Task: estimate the DFT (PBEsol) result for a neutral Co vacancy in L10 CoPt (P4/mmm) (32-atom cell) (remark: doubtful).
Answer: net spin magnetic moment per cell 35.43 μ_B

Q: What does r²SCAN+rVV10 give for a neutral vacancy on the Ga sublattice (next to 4 As) in GaInAsSb (P3m1) (36-atom cell) (remark: doubtful: the moment doesn't fit the electron count, so bands are partly filled on this k-mesh)?
A: The net spin magnetic moment per cell is 1.492 μ_B and the largest atomic spin magnetic moment is 0.174 μ_B.

Q: What does PBE+D3(BJ) give for a neutral W vacancy (site 2 of 3) in W3MoS4Te4 (P3m1) (36-atom cell) (remark: doubtful)?
A: The net spin magnetic moment per cell is 0.104 μ_B and the largest atomic spin magnetic moment is 0.013 μ_B.

Q: What does PBE+rVV10L give for a neutral vacancy on the W sublattice (next to 3 S and 3 Se) in ordered WS$_{1.5}$Se$_{0.5}$ (P3m1) (24-atom cell) (remark: doubtful: the moment doesn't fit the electron count, so bands are partly filled on this k-mesh)?
A: The net spin magnetic moment per cell is 1.125 μ_B and the largest atomic spin magnetic moment is 0.167 μ_B.

Q: What does DFT (PBE) give for N substituting for O in La$_2$YAlO$_6$ (R$\bar{3}$) (16.7% N)?
A: The net spin magnetic moment per cell is 1 μ_B and the largest atomic spin magnetic moment is 0.596 μ_B.

Q: What does rev-vdW-DF2 give for a neutral vacancy on the Se sublattice (next to 3 Ti) in TiSn$_2$S$_4$Se$_2$ (P3m1) (36-atom cell) (remark: doubtful: the moment doesn't fit the electron count, so bands are partly filled on this k-mesh)?
A: The net spin magnetic moment per cell is 1.869 μ_B and the largest atomic spin magnetic moment is 0.496 μ_B.

Task: estimate the DFT (PBEsol) result for a neutral S vacancy in Na6S2O8FCl (Fm-3m) (36-atom cell).
Answer: net spin magnetic moment per cell 6 μ_B and largest atomic spin magnetic moment 1.331 μ_B

Q: What does r2SCAN meta-GGA give for a neutral Na vacancy in Na2Te (Fm-3m) (24-atom cell)?
A: The net spin magnetic moment per cell is 1 μ_B and the largest atomic spin magnetic moment is 0.117 μ_B.

Task: estimate the HSE06 hybrid DFT result for Cr substituting for Cd in CdO (Fm-3m) (25% Cr) (remark: doubtful: differences from other cells or methods may come from unequal k-meshes, smearings or other settings).
Answer: net spin magnetic moment per cell 3.926 μ_B

Task: estimate the DFT-LDA result for Ag substituting for Si in stishovite (silicon(IV) oxide) (1 in 8) (remark: doubtful).
Answer: net spin magnetic moment per cell 0.500 μ_B and largest atomic spin magnetic moment 0.190 μ_B

Q: What does DFT-LDA give for a neutral Ti-on-Sn antisite (next to 6 S) in TiSnS$_3$Se (P3m1) (36-atom cell)?
A: The net spin magnetic moment per cell is 0.000 μ_B and the largest atomic spin magnetic moment is 0.000 μ_B.

Q: What does PW91 give for Al substituting for Si (site 1 of 2) in α-trisilicon tetranitride (P31c) (1 in 12) (remark: doubtful)?
A: The net spin magnetic moment per cell is 0.450 μ_B and the largest atomic spin magnetic moment is 0.090 μ_B.

Q: What does PBE+D3 give for Cd substituting for Al in aluminium nitride (Cmc2$_1$) (under +3% of biaxial strain in the (10-10) plane, 12.5% Cd)?
A: The net spin magnetic moment per cell is 1 μ_B and the largest atomic spin magnetic moment is 0.101 μ_B.

Task: estimate the r2SCAN meta-GGA result for In substituting for Ge in GeSi$_2$O$_6$ (C2) (1 in 4).
Answer: net spin magnetic moment per cell 1 μ_B and largest atomic spin magnetic moment 0.140 μ_B

Q: What does DFT (PBE) give for Mn substituting for Mg in NiAs-type MgS (P63/mmc) (1 in 18) (remark: doubtful)?
A: The net spin magnetic moment per cell is 5 μ_B and the largest atomic spin magnetic moment is 4.315 μ_B.

Task: estimate the r²SCAN+D3(BJ)-ATM result for a neutral vacancy on the Cd sublattice (site 1 of 2) in Cd$_2$Zn$_2$S$_3$Se (P3m1) (32-atom cell) (remark: doubtful: the moment doesn't fit the electron count, so bands are partly filled on this k-mesh).
Answer: net spin magnetic moment per cell 1.556 μ_B and largest atomic spin magnetic moment 0.233 μ_B